First-principles data

formula & symmetry & system & theory & result \\
\hline
trigonal Ba2H3Br & No. 164 & - & PET-OMat-S (machine-learned potential) & ΔHf -1.0 eV per atom \\
rhombohedral In2B5Sb7 & No. 160 & - & GGA-PBEsol & calculated energy gap 0.0 eV \\
Sc3BC3 & P4/mmm & - & BLYP & ΔHf -0.8 eV per atom \\
tetragonal Mg4KAs3 & No. 123 & in the KMg4Sb3 lattice & HSE & calculated energy gap 1.5 eV \\